Calculated properties

formula	method	remark	surface reaction energy ΔE, each adsorbate in its own cell [eV]
elementary step Ni(CH2CHCH)* + * → Ni* + CH2CHCH* on Ni(111)	rev-vdW-DF2	this method puts whole depositions too far uphill	0.19